DFT results

Within SevenNet-l3i5 (machine-learned potential), AgAl5 (P-1) is found to have a shear modulus (VRH average) of 10.21 GPa, a Hill Young's modulus EH of 29.12 GPa, a Poisson's ratio (Hill) of 0.426, an aggregate compressional wave velocity VP of 4.454 km s⁻¹, a transverse sound velocity vt of the polycrystalline aggregate of 1.601 km s⁻¹ and an elastic Debye temperature θD of 211.2 K. Within r2SCAN+rVV10, orthorhombic Mg2PbSnS4 (Pmm2) is found to have a heat of formation of -1.1 eV atom⁻¹. Hf3S3Se2Te (P3m1) was studied in MS0, where its DOS within ~0.2 eV of EF equals 0.178 states/eV per atom. tetragonal CsInSe2 (I-4m2) was studied in HSE06, where its calculated Eg equals 2.0 eV. Experiment gives CsInSe2 (phase not stated) a band gap of 2.81 eV. Within HSE06+D3(BJ), 3R-WS2 (R3m) (at 1 GPa) is found to have a calculated Eg of 1.3 eV. In the lab, WS2 (3R, R3m) at ambient pressure shows an optical gap of 2.07 eV. PbSnSSe (R3m) (at 1.5 GPa) was studied in PBEsol (remark: without LO-TO splitting), where its maximum zone-center phonon frequency (no LO-TO splitting) equals 231 cm^-1. Within r2SCAN, orthorhombic B3NP2 (Imm2) (uniaxially strained by +1.2% along [001]) is found to have a mean atomic volume of 10 Å^3/atom. Within HSE06, trigonal InGa2Al3P6 (P3m1) is found to have a heat of formation of -0.6 eV atom⁻¹. Within r2SCAN-L, CaCu2In (Fm-3m) is found to have a mean atomic volume of 19 Å^3/atom. Within HSE06, monoclinic Ga2B2AsPSb2 (C2) is found to have a mean atomic volume of 19 Å^3/atom. Within r2SCAN, orthorhombic CrMo2Ir6Zn3 (Cmmm) is found to have an average nearest-neighbor distance around Cr (CN = 12) of 2.679 Å. MgHgMo2N4 (P-3m1) was studied in optB88-vdW (remark: doubtful: it includes the strain energy of another functional's geometry), where its heat of formation equals -0.8 eV atom⁻¹. trigonal TiO2 (P3221) was studied in AM05, where its calculated lowest direct bandgap equals 3.501 eV. As measured, TiO2 (anatase, I41/amd) has a smallest direct gap of 3.5 eV. t-HfO2 was studied in B1WC, where its calculated lowest direct bandgap equals 6.228 eV. Experimentally, HfO2 (phase not stated) has a smallest direct gap of 5.9 eV. Within rigid-ion Morse (force field), thortveitite-type Sc2Ge2O7 (-1.5% (100) biaxial strain) is found to have a lowest optical-branch frequency at the BZ center (negative for an imaginary mode) of 133.0 cm^-1. Within PBEsol, Pd3Pt (I4/mmm) (on the lattice of Rh3Pt) is found to have a calculated Eg of 0.0 eV.